Computed values

compound; symmetry; system; functional; remark; result
NaSr3Bi3WO12; P1, no. 1; -; r²SCAN; -; magnetic moment 0.00 μB/atom
MgCd2As2; I41/acd, no. 142; temperature: 300; r2SCAN+rVV10; -; "lattice thermal conductivity in its best direction at 300 K by the Boltzmann equation in r2SCAN 0.83 W/(m K); mean lattice thermal conductivity with one isotope of each element at 300 K by the Boltzmann equation in r2SCAN 0.83 W/(m K); share of the heat-carrying phonons' scattering that is by four-phonon collisions at 300 K by the Boltzmann equation in r2SCAN 13.4 %; free path beyond which half of the heat is carried at 300 K by the Boltzmann equation in r2SCAN 66.2 nm; lattice thermal conductivity along a at 300 K by the Boltzmann equation in r2SCAN 0.83 W/(m K); lattice thermal conductivity along b at 300 K by the Boltzmann equation in r2SCAN 0.83 W/(m K)"
Li6Mg3CrSi2O12; P1, no. 1; -; r2SCAN+U; -; bulk modulus 88 GPa
CsHgP; Cmcm, no. 63; -; r2SCAN+rVV10; -; "density 5.61 g/cm³; energy above competing phases 82 meV/atom; cohesive energy 2.07 eV/atom"
AcTaO4; P21/c, no. 14; temperature: 600; Boltzmann equation in r2SCAN; -; "mean lattice thermal conductivity in r2SCAN at 600 K 1.05 W/(m K); lattice thermal conductivity in its worst direction at 600 K by the Boltzmann equation in r2SCAN 0.91 W/(m K); ratio of the best direction's lattice thermal conductivity to the worst's at 600 K by the Boltzmann equation in r2SCAN 1.25; mean width of the phonons, as a share of their frequency, at 600 K by the Boltzmann equation in r2SCAN 7.70 %; share of the lattice thermal conductivity that is tunnelling between modes at 600 K by the Boltzmann equation in r2SCAN 68.00 %"
MgV2O5; Cmcm, no. 63; -; r2SCAN+U; -; "largest atomic moment 0.70 μB; magnetisation 0.00 T; lead of parallel spins over the best other order -3 meV per magnetic atom"
V6GeAs; Pm-3, no. 200; -; r²SCAN; -; "logarithmic mean energy of the phonons that couple in r2SCAN 24.7 meV; London penetration depth without defects in r2SCAN 83 nm; coherence length without defects in r2SCAN 12 nm; spread of the superconducting gap over the Fermi surface in r2SCAN 45 %; product of λ and the phonons' mean square energy in r2SCAN 658 meV²; thermodynamic critical field at 0 K 252 mT"
TaOsP; F-43m, no. 216; -; r²SCAN; -; "density 14.15 g/cm³; cohesive energy 6.50 eV/atom; states at Fermi level 0.664 per eV per atom"
LiSbP2O7; C2, no. 5; -; r²SCAN; -; volume 11.8 Å³/atom
BaNi2P8; I4/mmm, no. 139; -; r²SCAN; -; formation energy -0.35 eV/atom
(112)-oriented Zr4Ni4GaGe2As surface; I-42m, no. 121; nonmagnetic calculation; r²SCAN; may be polar; surface energy 2.02 J/m2
MgNbN2; I41/amd, no. 141; -; r2SCAN, from the optical spectrum; -; plasma energy of the free electrons 5.27 eV
ScHf2NbMo2C6; R-3m, no. 166; -; r²SCAN; -; formation energy -0.66 eV/atom
YCuO2; P2/c, no. 13; -; r2SCAN+U; -; bulk modulus 128 GPa
Li2ZnAl2(CN2)5; C2221; (510) surface; r²SCAN; -; ionization potential 6.14 eV
Fe2Ga2AlN5; I-4m2, no. 119; -; r²SCAN; -; formation energy -0.61 eV/atom